Computed values

Formula  Symmetry  Case  Method  ħω_p (Drude) [eV]
rhombohedral YHF  No. 166  -  r2SCAN+rVV10, from the optical spectrum  1.88
tetragonal MoTiS  No. 129  -  r2SCAN+D4, from the optical spectrum  3.68
hexagonal Pd$_3$CaSr$_2$P$_3$  No. 189  -  r2SCAN, from the optical spectrum  4.87
hexagonal Ta$_2$LuB$_6$  No. 191  -  r2SCAN, from the optical spectrum  5.89
Nb2In7C  P-3m1  -  r2SCAN, from the optical spectrum  5.18
trigonal Mg$_6$ScCaB$_4$  No. 156  wavelength: 700, thickness: 10  r2SCAN, from the optical spectrum  4.33
ThGa2C2  P-3m1  -  r2SCAN, from the optical spectrum  3.25
rhombohedral Sn$_2$Li$_5$  No. 166  -  r2SCAN, from the optical spectrum  4.23
trigonal YSiBr  No. 164  wavelength: 633, thickness: 10  PBE, from the optical spectrum  3.76
LuMg2S3  C2/m  -  r2SCAN, from the optical spectrum  3.48
tetragonal InY$_2$Ge$_2$  No. 127  -  r2SCAN, from the optical spectrum  3.62
Li2BC  R3m  -  r2SCAN+rVV10, from the optical spectrum  5.26
orthorhombic Ir$_2$SrB$_2$  No. 70  -  r2SCAN, from the optical spectrum  2.38
tetragonal Co$_2$SrP$_2$  No. 139  wavelength: 633, thickness: 10  PBEsol, from the optical spectrum  4.18
tetragonal Ag$_2$Cs$_5$Cl$_4$  No. 139  -  r2SCAN, from the optical spectrum  2.54
hexagonal InPd$_2$Y  No. 194  -  r2SCAN, from the optical spectrum  4.84
hexagonal GaSr$_2$SiC$_6$  No. 187  wavelength: 800, thickness: 10  PBEsol, from the optical spectrum  4.19
cubic Rh$_3$YC  No. 221  -  r2SCAN, from the optical spectrum  1.97
orthorhombic Al$_2$IrMg  No. 63  wavelength: 532, thickness: 10  PBEsol, from the optical spectrum  5.34
hexagonal RhSc$_6$Te$_2$  No. 189  -  r2SCAN+rVV10, from the optical spectrum  2.02
orthorhombic Ti$_2$O$_3$F  No. 38  -  r2SCAN+rVV10, from the optical spectrum  1.96
CaPdP  P-6m2  wavelength: 800, thickness: 10  PBEsol, from the optical spectrum  5.30
Lu3CSb  Pm-3m  -  r2SCAN, from the optical spectrum  4.96
hexagonal Mg$_2$SbN  No. 194  -  r2SCAN+rVV10, from the optical spectrum  6.49